First-principles data

clean (111) surface of platinum, MoO2Cl2 adsorbed on a full inhibitor layer of trimethoxy(propyl)silane (bound by Si(nPr)(OMe)3 → SiC6H15O3* + ½ H2; 1.8 per nm²), less one molecule per cell,, supercell area of 1.67 nm² by r2SCAN+rVV10 → shortest adsorbate–surface Cl–Pt distance (Cl of the adsorbate, Pt of the surface) 2.36 Å, shortest adsorbate–surface Mo–Pt distance (Mo of the adsorbate, Pt of the surface) 2.47 Å, Δz of the precursor's Mo from the undisturbed layer's top heavy atom, positive above it -3.1 Å, net charge of the adsorbed molecule by Bader charge analysis -0.42 e